Calculated properties

Within binary-encounter-Bethe (BEB) theory on Hartree-Fock orbitals with an ωB97M-V threshold, gaseous MnBr(CO)3 (name: bromotricarbonylmanganese) (remark: not checked against measurements; its ionization threshold is unsure) is found to have a Maxwellian-averaged ionization rate coefficient at an electron temperature of 2 eV of 3.8e-16 m³/s, a Maxwellian-averaged ionization rate coefficient at an electron temperature of 3 eV of 2.8e-15 m³/s and a Maxwellian-averaged ionization rate coefficient at an electron temperature of 5 eV of 1.7e-14 m³/s.
Within HSE06 on r2SCAN geometries, an O atom (bonded to 1 In and 2 Ga; 2.46 Å from the defect) at an O vacancy holding one H (charge -1; as H on metal; the missing O was bonded to 1 In and 2 Ga; nearest metals In at 1.8 Å, Ga at 1.8 Å, Ga at 2.4 Å, Ga at 3.2 Å and Ga at 3.3 Å) in amorphous phase of In-Ga-Zn-O with 1:4:1 cation stoichiometry (remark: such values missed their lab check; a learned potential made the glass; metals trap two of the electrons, and in HSE06 such forms are almost never as stable as charge +1) is found to have a ¹⁷O quadrupolar coupling constant C_Q of 4.54 MHz.
Within TASK, substitutional N on the O site near the a-SiO2/a-InGaZnO4 interface, model 2 (3.5 Å into the amorphous InGaZnO4 from interface 2) (remark: one site in one model; a metastable level in HSE06; the glass itself may hold the carrier; includes a wider rearrangement of the stack; an unsure charge correction; its depth differs with its charge; the same calculation in HSE06 missed its lab check) is found to have a thermodynamic transition level ε(+5/+4) relative to the valence band maximum of amorphous InGaZnO4 of 0.55 eV.
Within HSE06, a Tc(Al) center in sapphire (Al2O3) (charge +1, spin 3/2, about C3 symmetry, nucleus: Al with 6 O at 1.82 to 2.05 Å, 2.72 Å from the atom with the most spin) (remark: the isotropic part lacks core polarization) is found to have a principal ²⁷Al hyperfine coupling of smallest magnitude of -0.43 MHz, a ²⁷Al principal hyperfine constant A_ii (middle in magnitude) of -0.43 MHz and a largest-magnitude principal component of A(²⁷Al) of 1.84 MHz.
Within rev-vdW-DF2, the reaction Ru(chd)(CO)3* → Ru(chd)(CO)2* + CO* on Ru/Si-terminated CsCl-type RuSi(110) (chd: 1,3-cyclohexadiene) (remark: this method missed its lab check) is found to have a forward barrier E_a,fwd, referenced to the adsorbed reactant of 0.29 eV and an apparent activation energy relative to the gas-phase reactant of -1.55 eV.
Within B3LYP-D4/C-PCM with no outer waters, [Sr(C2H5O7P2)(H2O)7]− in water (dodecahedral, singlet, ligand bound by 1 phosphoryl O, protonated at alcohol O and phosphoryl O; ligand, in any protonation state: 1-hydroxyethane-1,1-diphosphonate) is found to have an oxygen–hydrogen bond length for the most positive hydrogen of 0.970 angstrom, a ZPVE of 694.9 kJ/mol and a Sr coordination number of 8.
Within HSE06, Zr(Ga)-Li(Ga) in β-Ga2O3 (charge +1, spin 1, on the Ga site with 4 O at a mean 1.84 Å and the Ga site with 6 O at a mean 2.00 Å, about C1 symmetry, nucleus: O with 3 Ga at 1.86 to 2.00 Å, 4.95 Å from the atom with the most spin) is found to have a principal component of A(¹⁷O) with the smallest absolute value of -4.35 MHz, an oxygen-17 hyperfine interaction tensor eigenvalue with the middle absolute value of -4.41 MHz, a largest-magnitude principal value of the ¹⁷O hyperfine tensor of -35.7 MHz and an A_iso^core(¹⁷O) of 8.82 MHz.
monoclinic (P21/c) ZrO2 with Ga on 12.5% of the cation sites and compensating vacancies on 3.12% of the O sites (clamped to the polar phase's (111) plane at 0% biaxial strain, in its own lowest orientation, one quasi-random Zr28Ga4O62 cell) was studied in r2SCAN (remark: not checked against measurements; the monoclinic phase is strongly distorted), where its shortest axis of the pseudocubic unit cell equals 5.091 angstrom, its middle pseudocubic lattice parameter equals 5.174 angstrom and its longest cell edge in the pseudocubic setting equals 5.429 angstrom.
Within r2SCAN, a Ga atom (bonded to 5 O at 1.88 to 1.95 Å) in amorphous indium-gallium oxide (2:1 In:Ga) (defect-free, quenched sample 7) (remark: such values missed their lab check; a learned potential made the glass) is found to have a ⁷¹Ga quadrupolar coupling constant C_Q of 20.5 MHz and a quadrupolar asymmetry parameter η_Q of 0.12.
Sc(Si)-F(C) in 4H-SiC (4H polytype, charge +2, C1 symmetry) was studied in HSE06 at r2SCAN's lattice, where its d_min(F–Si) at the defect equals 1.866 angstrom.
The etch step H(g) → H (on the site's neighbour N), with none of the surface's bonds parted (the first reaction of H• near the Si-N back bond (to *NH) of (*N)2(*NH)SiF) on Si3N4 (amorphous, surface F: 4.3 nm⁻², surface NH: 4.3 nm⁻²) (near the site: one N that starts bonded to H at 1.01, Si at 1.69 and Si at 1.71 Å, 1.16 nm² cell) was studied in rev-vdW-DF2//r2SCAN+rVV10 (remark: not checked against measurements; its edge-sharing tetrahedra may be unusually reactive; one patch of a glass that a learned potential made; one site of one small amorphous model; the surface is metastable, as it has a lower form), where its product energy minus the sum of the isolated reactant energies equals -0.83 eV.
Within r2SCAN, Zr migration by the vacancy mechanism in Nb4N3 (I4/mmm) (on Nb's site, paired with a vacancy of Nb, rich limits set by the pure elements or spontaneous vacancies, ignoring other compounds) (remark: this method missed its lab check; diffusion in real samples may be far faster) is found to have a Nb-rich activation energy for diffusion via equilibrium vacancies of 5.65 eV and a N-rich activation energy for diffusion via equilibrium vacancies of 4.02 eV.